Calculated properties

Calculations on the gas-phase dissociation SiEt(OMe)2 → Si(OMe)2 + C2H5 with r²SCAN-D4//ωB97X-D3(BJ) (remark: not checked against measurements) yield a 0 K bond dissociation energy of 1.59 eV. Calculations on wurtzite ZnO with Na on 25% of the cation sites and Ga on 25% of the cation sites (stress-free, one quasi-random Zn24Na12Ga12O48 cell, uniform polarization reversal through the layered hexagonal structure) with r²SCAN+rVV10 (remark: not checked against measurements) yield a polarization reversal barrier of 51.0 meV per formula unit, a relative energy of the reversed state (initial state = 0, dopants not redistributed) of -3.4 meV per formula unit and a spontaneous polarization Ps (half the switched charge along c) of 78.5 μC cm⁻². Calculations on polar orthorhombic (Pca21) HfO2 with Mn on 6.25% of the cation sites and compensating vacancies on 3.12% of the O sites (stress-free, one quasi-random Hf30Mn2O62 cell) with DFT-HSE06 (remark: not checked against measurements) yield an orientationally averaged ε∞ of 4.35. With LC-ωPBE-D3(BJ)/SMD//B3LYP-D4, we obtain for Si–F bond cleavage in Si(OH)₂F-F via acid hydrolysis with H₃O⁺ in water (extra explicit waters: 3, etchant: 1 M, mechanism: associative) (remark: this method missed its lab check; probably too high, as the hydronium must stay beside the bond) a Gibbs free energy of the reactant complex relative to the separated reactants at 25 °C of 34.8 kJ/mol, a ΔG_TS1 relative to the sum of the isolated reactants (Si–O bond making, T = 25 °C) of 65.9 kJ/mol, a G(first intermediate, adduct) − G(separated reactants) at 25 °C of 51.2 kJ/mol, a G_rel of the 2nd TS (2 H transfers, T = 25 °C, zero at isolated reactants) of 91.5 kJ/mol, a ΔG(IM2) relative to isolated reactants (adduct, T = 25 °C) of 58.6 kJ/mol and a Gibbs free energy change from the isolated reactants to the third transition state (coupled Si-F cleavage and H transfer) at 25 °C of 86.8 kJ/mol. Calculations on the etch step (*O)3Si(CH3) + HF(g) + NH3(g) → (*O)2SiF(CH3) + *OH + NH3(g) (HF breaking the Si-O back bond, with NH3 as the proton's relay) on amorphous SiO2 with 4.1 Si-CH3 per nm² (at the Si that starts bonded to O at 1.62, O at 1.64, O at 1.67 and C at 1.85 Å, whose 1.62 Å bond breaks, 1.45 nm² cell) with HSE06-D3(BJ)//r²SCAN+rVV10 with a CCSD(T) cluster correction (remark: not checked against measurements; a better way to the gas may need less; may include the release of crowding strain; one patch of a glass that a learned potential made; one site of one small amorphous model) yield an E_des of the gaseous product of 0.47 eV. With r²SCAN ΔSCF on r²SCAN+rVV10 geometries, we obtain for an N atom (in C10H24MoN3; bonded to C and Mo) of the adsorbed product of the step O-H* + Mo(NtBu)2(NMe2)2 → O-Mo(NtBu)2(NMe2)* + HNMe2 on hydroxylated monoclinic HfO2(-111), with 2.3 terminal OH and 2.3 bridging OH per nm² (coverage 0.76 per nm²) (remark: its lab check passed, but had no case like this; the product may have lower forms) a BE(N 1s) relative to E_vac of the surface prior to adsorption (single-line experimental calibration) of 402.62 eV. With HSE06 on r²SCAN+rVV10 geometries, we obtain for AlN (wurtzite), Mg content 16.7% and Hf content 16.7% of cation sites ((0001) film, -2% biaxial strain, one Al₃₂Mg₈Hf₈N₄₈ SQS) (remark: this method missed its lab check) a calculated Eg (counting any defect levels) of 3.4 eV. Calculations on thermal ALD of Al3Ti on Al-terminated Al3Ti(110) from Ti(N(CH3)2)2Cl2, then AlH(CH3)2 (doses: 10 Pa for 2 s then 100 Pa for 10 s, with 5 s purges) with a mean-field microkinetic model on r²SCAN+rVV10//rev-vdW-DF2 (worse than guessing on published processes) (remark: this model missed its lab check; growth from the precursor alone may be false; the model has no sink for the precursor's carbon, so any that stays limits growth; saturation is unsure, as dense layers rebuild the surface; the cycles deposit an excess of the co-reactant's metal, with solid AlN favoured; the co-reactant alone keeps depositing its own metal) yield a net Al loading per cycle at T = 300 °C of 21000 atoms/nm² and a net Ti loading per cycle at T = 300 °C of 0.015 atoms/nm².